Computed values

Task: estimate the rVV10 result for VInSbF6 (P3) (-1% biaxial strain in the (0001) plane).
Answer: magnetic moment 0.33 μB per atom

Q: What does r2SCAN+D3(BJ) give for InSiS3 (P-31m)?
A: The calculated band gap is 1.65 eV.

Task: estimate the PET-MAD-S 1.6 (machine-learned potential) result for In2Ga5AlAs8 (P3m1).
Answer: bulk modulus 62 GPa

Task: estimate the BLYP result for InNiSb (F-43m).
Answer: volume 22.0 Å³ per atom

Task: estimate the PBEsol result for HfRuPdGa (I-4m2).
Answer: bulk modulus 197 GPa

Task: estimate the PBEsol result for Na3PO4 (I-42m).
Answer: lowest optical phonon at the zone centre (negative if imaginary) 129.2 cm⁻¹

Q: What does mTASK give for BaVNiP2 (I-4m2) (-0.8% biaxial strain in the (110) plane)?
A: The density of states within about 0.2 eV of the Fermi level is 0.309 states/eV per atom, the spin polarisation near the Fermi level is 17.36 % and the largest spin moment on one atom is 1.778 μB.

Q: What does MACE-MPA-0 (machine-learned potential) give for MnIrPtAl (F-43m)?
A: The volume is 14.4 Å³ per atom.

Q: What does HSE06 give for CrB-type YSi (Cmcm) (-1.5% uniaxial strain along [010])?
A: The lowest optical phonon at the zone centre (negative if imaginary) is 157.4 cm⁻¹.

Task: estimate the PBEsol result for ordered HfTa0.5Nb0.5C2 (I4/mmm).
Answer: phonon-limited resistivity at 300 K 17.6 μΩ cm

Q: What does r2SCAN give for WTiV2C4 (Pmm2)?
A: The volume is 9.9 Å³ per atom.

Task: estimate the PBEsol result for ordered Mg0.2Cd0.8S (I-4m2).
Answer: hole mass (harmonic mean over directions) 0.379 m_e, shear modulus (Hill average) 17.59 GPa, Young's modulus (Hill average) 48.13 GPa, elastic constant C11 91.12 GPa and elastic constant C12 38.49 GPa

Q: What does PBEsol+D3(BJ) give for ordered BeSe0.5Te0.5 (I-42d) (remark: doubtful)?
A: The electron effective mass is 0.30 electron masses.

Q: What does MN15-L give for alpha-O (C2/m) (at 3 GPa)?
A: The largest spin moment on one atom is 0.838 μB.

Q: What does PBEsol give for La2Ru2Zn (Immm)?
A: The density of states within about 0.2 eV of the Fermi level is 0.602 states/eV per atom.

Task: estimate the PBEsol+DMFT result for VSe (P63/mmc) (biaxially strained by -1.6% in the (0001) plane) (remark: not the ground state).
Answer: largest lasting moment of a d shell in the paramagnet 2.939 μB and largest instantaneous moment of a d shell 3.094 μB

Task: estimate the WC result for Al2SiS (I-42d) (+1% uniaxial strain along [100]).
Answer: calculated smallest direct gap 1.395 eV

Q: What does r2SCAN give for LaSi2 (P6/mmm)?
A: The density of states within about 0.4 eV of the Fermi level is 0.591 states/eV per atom, the Drude plasma energy (mean over directions) is 6.169 eV, the Drude plasma energy (in the basal plane) is 6.915 eV, the Drude plasma energy (along c) is 4.304 eV, the resistivity times mean free path, ρλ (mean over directions) is 9.123 10⁻¹⁶ Ω m² and the resistivity times mean free path, ρλ (in the basal plane) is 7.429 10⁻¹⁶ Ω m².

Q: What does HSE06 give for RbCa2Cl5 (Immm) (shear strain of +2.4% between the [010] and [100] directions) (remark: without LO-TO splitting)?
A: The highest zone-center phonon is 245 cm⁻¹.

Q: What does SevenNet-0 (machine-learned potential) give for Nb5Mo3 (Cmmm)?
A: The formation energy is -0.14 eV per atom.

Q: What does PBEsol give for Zr2AgGa (P4/mmm)?
A: The volume is 18.5 Å³ per atom.

Q: What does LDA give for ScPd5Si (P4/mmm)?
A: The density of states within about 0.2 eV of the Fermi level is 0.179 states/eV per atom.

Q: What does HSE03 give for ordered Ge0.125Si0.875 (I-42m) (biaxially strained by +1% in the (001) plane)?
A: The calculated band gap is 0.82 eV.

Task: estimate the r2SCAN+SOC result for InAlB2Sb3P (Pmm2).
Answer: volume 22.5 Å³ per atom